Crystal  Space group  System  Functional  Remark  Result
tetragonal Ta3B2  #127  -  WC  -  density of states within about 0.4 eV of the Fermi energy 0.286 states/eV per atom
Cs2Pt3S2Se2  Fmm2  -  PBE  doubtful  average electron effective mass 1.00 mₑ
monoclinic In3Ga2As3Sb2  #8  neutral vacant In site (next to 1 As and 3 Sb), simulation box of 30 atoms  r²SCAN+D4  -  largest atomic spin magnetic moment 0.122 Bohr magnetons
InGa4Sb5  R3m  (11-20) surface, 4.5 Å film  r2SCAN  doubtful: it includes the strain energy of another functional's geometry  γ_surf 0.41 J/m²